formula, space group, system, theory, remark, result
orthorhombic RbCsNa2SeS, Imm2, -, r2SCAN, -, hole mass (harmonic mean over directions) 1.274 m_e
WIr2In, P4/mmm, -, PET-MAD-S 1.6 (machine-learned potential), -, formation energy -0.2 eV/atom
Cr3Al, Pm-3n, -, HSEsol, -, volume 11 Å³/atom
orthorhombic Hf2TaN, Cmmm, -, PBEsol, without LO-TO splitting, highest zone-center phonon 673 cm-1
cubic TiFeCoIn, F-43m, -, r2SCAN, -, density 8.487 g/cm³; mean distance to the nearest neighbour 2.603 Å; lattice constant a 6.011 Å; mean distance from the In site to its 8 nearest neighbours 2.603 Å
trigonal HfVInN, P-3m1, -, MACE-MPA-0 (machine-learned potential), -, volume 15 Å³/atom
tetragonal Ba2LiCu, P4/mmm, -, HSE06, -, density of states within about 0.2 eV of the Fermi level 0.861 states/eV per atom
rhombohedral K2PbSe2O8, R-3m, (11-20) in-plane biaxial strain of -2.4%, HSE06, -, calculated smallest direct gap 5.683 eV
tetragonal CsNaLiTaS4, I-4, 3 GPa, PBEsol, -, calculated band gap 2.5 eV
monoclinic Li2CdSiS3Te, Cm, -, r2SCAN, -, mean electronic relative permittivity 5.031; long-wavelength refractive index (mean over directions) 2.243
BaMoN2, P4/nmm, on the lattice of BaSnN2, HSE06, -, calculated band gap 0.0 eV
rhombohedral KAlS2, R-3m, -, PBEsol, -, elastic Debye temperature 442.8 K
orthorhombic HfTiPd2W2, Imm2, +0.75% [010] uniaxial strain, rev-vdW-DF2, -, "density of states within about 0.2 eV of the Fermi level 1.086 states/eV per atom; energy relative to the unstrained cell 0.864 meV/atom; uniaxial stress, positive in tension 1.891 GPa"
trigonal Ga2AlN3, P31m, -, PET-OMat-S (machine-learned potential), -, formation energy -0.8 eV/atom
monoclinic CaGeP2O8, C2/m, -, PBEsol, -, formation energy -2.4 eV/atom
Co5Al4Ge, P4/mmm, -, BEEF-vdW, -, lowest optical phonon at the zone centre (negative if imaginary) 79.37 cm⁻¹
tetragonal bismuth oxyselenide (Bi2O2Se), I4/mmm, -, HSE06, -, lowest optical phonon at the zone centre (negative if imaginary) 21.18 cm⁻¹
Fe2Pd4CuPt, Cmmm, at 8 GPa, r2SCAN, -, lattice constant a 5.415 Å; lattice constant b 7.340 Å; lattice constant c 5.444 Å; density 12.22 g/cm³; mean distance to the nearest neighbour 2.648 Å; shortest distance from Pt to its first shell of neighbours 2.671 Å
monoclinic AlSI, C2/m, -, r2SCAN+rVV10, -, volume 30 Å³/atom
tetragonal Mg4CuAg, P4/mmm, -, r2SCAN, -, resistivity at 300 K 5 μΩ cm
Cr3N, P6322, -, PBEsol, -, volume 10 Å³/atom
TiTaPdAl3, Amm2, -, PBEsol, -, lowest optical phonon at the zone centre (negative if imaginary) 100.7 cm⁻¹; electron-phonon coupling constant λ 0.335; electrons' mean free path at 300 K 7.550 nm
MgZnAl, F-43m, -, PBEsol, -, bulk modulus 60 GPa
Sr3Ga2SnPb, Imm2, -, PBEsol, -, volume 30 Å³/atom